Computed values

Formula & Space group & Theory & Elastic Debye temperature [K] \\
\hline
monoclinic In$_{4}$PAs$_{2}$Sb & Pm & PET-MAD-S 1.6 (machine-learned potential) & 225.2 \\
trigonal LiInS$_{2}$ & P3m1 & DFT (PBEsol) & 240.1 \\